{"formula": "Pt6Pd2B", "sg": "Fm-3m", "case": "Cu substituting for Pt, 1 in 24", "xc": "r2SCAN", "average DOS within approximately ±0.4 eV of the Fermi level [states/eV per atom]": 1.128}
{"formula": "Ti3Ni13", "sg": "P-6m2", "case": "vanadium-on-Ti substitution (site 1 of 2), dopant: V, 16.7%", "xc": "BEEF-vdW", "average DOS within approximately ±0.4 eV of the Fermi level [states/eV per atom]": 1.140, "total magnetic moment per cell [μB]": 0.002, "largest atomic spin magnetic moment [μB]": 0.000}
{"formula": "Nb2Pt9Al", "sg": "P4/mmm", "case": "Au-on-Pt substitution (site 3 of 4), 1/18 substitution", "xc": "TM", "average DOS within approximately ±0.4 eV of the Fermi level [states/eV per atom]": 0.792}
{"formula": "NiP2", "sg": "Pnnm", "case": "Co-on-Ni substitution, 1/8 substitution", "xc": "MS1", "average DOS within approximately ±0.4 eV of the Fermi level [states/eV per atom]": 0.144}
{"formula": "IrSn", "sg": "P-3m1", "case": "Er substituting for Ir, 1 in 18", "xc": "PBEsol", "average DOS within approximately ±0.4 eV of the Fermi level [states/eV per atom]": 0.559, "near-EF spin polarization [%]": -21.45, "total magnetic moment per cell [μB]": 2.507, "largest atomic spin magnetic moment [μB]": 2.530}
{"formula": "MgAu5Al", "sg": "P4/mmm", "case": "Ag substituting for Au (12-fold site), 1 in 20", "xc": "AM05", "average DOS within approximately ±0.4 eV of the Fermi level [states/eV per atom]": 0.288}
{"formula": "Ta2NbAl9", "sg": "I4/mmm", "case": "Si substituting for Al (site 4 of 4), 1 in 36", "xc": "r2SCAN", "average DOS within approximately ±0.4 eV of the Fermi level [states/eV per atom]": 0.160}
{"formula": "Mg3Ag12Al", "sg": "P4/mmm", "case": "neutral Al interstitial, supercell of 32 atoms", "xc": "HSE06", "remark": "doubtful", "average DOS within approximately ±0.4 eV of the Fermi level [states/eV per atom]": 0.279}
{"formula": "Ti4NbGe3", "sg": "I4/mcm", "xc": "HISS", "average DOS within approximately ±0.4 eV of the Fermi level [states/eV per atom]": 0.489}
{"formula": "Sc2Ti2BiSb", "sg": "I4mm", "case": "Pb substituting for Sb, 1 in 5", "xc": "r2SCAN+SOC", "average DOS within approximately ±0.4 eV of the Fermi level [states/eV per atom]": 1.088}
{"formula": "Ti4TaV3C4", "sg": "R3m", "case": "Mg-on-Ti substitution (site 2 of 2), 1/8 substitution", "xc": "r2SCAN", "average DOS within approximately ±0.4 eV of the Fermi level [states/eV per atom]": 0.689}
{"formula": "HfTiSe3Te", "sg": "Pm", "case": "neutral Se vacancy (site 2 of 3), supercell of 24 atoms", "xc": "r2SCAN+D3(BJ)", "average DOS within approximately ±0.4 eV of the Fermi level [states/eV per atom]": 0.484}
{"formula": "TiMo2VS8", "sg": "P3m1", "case": "Se-on-S substitution (site 2 of 8), 1/24 substitution", "xc": "rVV10", "average DOS within approximately ±0.4 eV of the Fermi level [states/eV per atom]": 0.250, "near-EF spin polarization [%]": -20.70, "total magnetic moment per cell [μB]": 2.601, "largest atomic spin magnetic moment [μB]": 0.820}
{"formula": "WCo3Ni4", "sg": "I4/mmm", "case": "neutral W vacancy, supercell of 32 atoms", "xc": "r2SCAN", "average DOS within approximately ±0.4 eV of the Fermi level [states/eV per atom]": 0.829, "near-EF spin polarization [%]": -46.74, "total magnetic moment per cell [μB]": 28.35, "largest atomic spin magnetic moment [μB]": 2.086}
{"formula": "Hf3Zr4TaN8", "sg": "R-3m", "case": "Sc-on-Zr substitution (site 1 of 2), 1/8 substitution", "xc": "PBEsol", "average DOS within approximately ±0.4 eV of the Fermi level [states/eV per atom]": 0.315}
{"formula": "Rh3IrGe4", "sg": "Pm", "case": "neutral C interstitial, 32-atom cell", "xc": "HSE06", "average DOS within approximately ±0.4 eV of the Fermi level [states/eV per atom]": 0.182}
{"formula": "LaRh4Ge2", "sg": "P4_2/mnm", "xc": "PBEsol", "average DOS within approximately ±0.4 eV of the Fermi level [states/eV per atom]": 0.702, "Hill shear modulus [GPa]": 67.63, "Young's modulus E in the Hill approximation [GPa]": 180.5, "elastic stiffness c11 [GPa]": 229.2, "elastic stiffness c12 [GPa]": 170.5, "elastic stiffness c13 [GPa]": 138.2}
{"formula": "Sc5Ir3", "sg": "P6_3/mcm", "case": "neutral Sc-on-Ir antisite, supercell of 32 atoms", "xc": "HSE06", "average DOS within approximately ±0.4 eV of the Fermi level [states/eV per atom]": 0.680}
{"formula": "LaCoNiAs2", "sg": "Cmme", "xc": "HSE12s", "average DOS within approximately ±0.4 eV of the Fermi level [states/eV per atom]": 0.352}
{"formula": "BaCa", "sg": "R-3m", "case": "Sr-on-Ca substitution, 1/16 substitution", "xc": "r2SCAN", "average DOS within approximately ±0.4 eV of the Fermi level [states/eV per atom]": 1.404}
{"formula": "Sn3Si5Ge8", "sg": "R3m", "case": "neutral Ge vacancy (site 8 of 8), supercell of 48 atoms", "xc": "r2SCAN", "average DOS within approximately ±0.4 eV of the Fermi level [states/eV per atom]": 0.132}
{"formula": "YRh2Sn", "sg": "P6_3/mmc", "xc": "HSE12", "average DOS within approximately ±0.4 eV of the Fermi level [states/eV per atom]": 0.446}
{"formula": "CaAu5GaGe", "sg": "Imm2", "xc": "r2SCAN-L", "average DOS within approximately ±0.4 eV of the Fermi level [states/eV per atom]": 0.357}
{"formula": "A15 Zr3Au", "case": "neutral Au-on-Zr antisite, supercell of 32 atoms", "xc": "PBEsol", "average DOS within approximately ±0.4 eV of the Fermi level [states/eV per atom]": 0.961}